Computed values

Crystal, Symmetry, Case, Theory, Remark, Calculated band-gap energy [eV], experiment
Ta2NbP, Cmcm, "(010) surface, 9.6 Å film", mBEEF, -, 0.00, -
Ti6Ga2C, "Fm-3m, cubic", "(111) slab, 9.4 Å film", DFT (PBEsol), -, 0.00, -
Co3Ni, "R-3m, rhombohedral", "(11-20) slab, 7.3 Å film", r2SCAN meta-GGA, -, 0.00, -
NbS2, "P-6m2, hexagonal", "atomically thin sheet, 3 layers", HSEsol, -, 0.00, "bulk NbS2 (phase not stated): band gap = 0 eV (a metal, no gap)"
Sc5Pd4Zn, "P4/mmm, tetragonal", "(110) slab, 9.2 Å film", HSE06 hybrid DFT, -, 0.00, -
Ba2GeO2Te2, "P21/m, monoclinic", "(010) slab, 6.4 Å film", r2SCAN meta-GGA, -, 2.42, -
Co4Ni5, "I4/mmm, tetragonal", -, HISS, -, 0.00, -
ThRhSb, F-43m, -, HSEsol, -, 1.19, -
GaCl, "C2/m, monoclinic", "atomically thin sheet, 3 layers", r2SCAN+D3(BJ), -, 0.91, -
Rb2O, R-3m, -, OFR2, -, 0.25, -
CdZnSeTe, Cc, "(010) surface, 12.9 Å film", HSE06 hybrid DFT, -, 2.22, -
YTi2Ga2, I4/mmm, "(100) surface, 4.0 Å film", DFT (PBEsol), -, 0.00, -
TiNiSi-type MnCoGe, -, "(001) slab, 14.0 Å film", HSE06 hybrid DFT, -, 0.00, -
MgY2Se3, -, "slab cut parallel to the (001) plane, about 9 Å thick (on the ordered crystal's own axes)", HSE06 hybrid DFT, -, 0.00, -
Ti2Mo2Ru, "I4/mmm, tetragonal", -, HSE06 hybrid DFT, -, 0.00, -
La2AgCu, "P4/mmm, tetragonal", "(110) slab, 10.5 Å film", HSE06 hybrid DFT, -, 0.00, -
Y2SeSTe, "Imm2, orthorhombic", -, MS0, -, 2.14, -
BeHg3Te4, "I-42m, tetragonal", "(100) slab, 15.7 Å film", r2SCAN meta-GGA, "doubtful: the cells may differ in a second way, such as a distortion that only some of them made, so their differences needn't come from the stated change", 1.03, -
SrAg2Te2, "P-3m1, trigonal", "(10-11) slab, 10.6 Å film", DFT-LDA, -, 1.09, -
MgLa2, "Cmcm, orthorhombic", "(100) slab, 3.8 Å film", r2SCAN+D4, -, 0.00, -
La6In2Al, "P-62m, hexagonal", "(10-10) slab, 7.3 Å film", r2SCAN meta-GGA, -, 0.00, -
RuRh4, R-3m, "(10-11) surface, 6.9 Å film", OFR2, -, 0.00, -
Zr2Zn3, "Fdd2, orthorhombic", "(100) slab, 6.9 Å film", HSE12s, -, 0.00, -
TaPt, "Pmma, orthorhombic", "(100) slab, 11.5 Å film", HSE06 hybrid DFT, -, 0.00, "bulk TaPt (phase not stated): band gap = 0 eV (a metal, no gap)"